DFT results

formula	system	functional	remark	distance from Pb to C (the 3 nearest C) [Å]	stretching force constant between Pb and C (the 3 nearest C) [eV/Å²]	distance from Pb to C (the 4th nearest C) [Å]	stretching force constant between Pb and C (the 4th nearest C) [eV/Å²]
4H-silicon carbide	substitutional Pb impurity at the Si site, 4H, hexagonal silicon site, neutral charge state	HSE06	from a small supercell, whose images affect the defect strongly	2.12	13.0	2.14	12.0